DFT results

When the gas-phase reaction AlMeCl2(OMe2) → AlMeCl2 + Me2O is calculated with a collision-limit estimate on ωB97M-V//PBE0-D3(BJ) (remark: not checked against measurements), the log10 of an upper bound on the high-pressure rate constant in s⁻¹ (200 °C) is 5.7, the log10 of an upper bound on the high-pressure rate constant in s⁻¹ (300 °C) is 7.9 and the log10 of an upper bound on the high-pressure rate constant in s⁻¹ (400 °C) is 9.4.
When the gas-phase reaction Ti(NHMe)(OMe)3 → Ti(OMe)3 + NHMe is calculated with a collision-limit estimate on r²SCAN-D4//PBE0-D3(BJ) (remark: not checked against measurements), the log10 of an upper bound on the high-pressure rate constant in s⁻¹ (200 °C) is -15.3, the log10 of an upper bound on the high-pressure rate constant in s⁻¹ (300 °C) is -9.3 and the log10 of an upper bound on the high-pressure rate constant in s⁻¹ (400 °C) is -5.0.